{"formula": "cubic Be3Mn4Si3O12S", "sg": "P-43n", "xc": "LAK", "stiffness matrix element C33 [GPa]": 179, "stiffness matrix element C44 [GPa]": 57.7, "stiffness matrix element C66 [GPa]": 57.7}
{"formula": "aluminum nitride AlN", "xc": "DFT (LDA)", "electronic dielectric constant": 4.47, "experimental value": "electronic permittivity 4.6"}
{"formula": "trirutile-type NiTa2O6", "xc": "AM05", "remark": "in its own antiferromagnetic order", "net magnetic moment μ [μB per atom]": 0.00}
{"formula": "In4Se3", "sg": "Pnnm", "xc": "vdW-DF3-opt2", "formation enthalpy [eV/atom]": -0.42}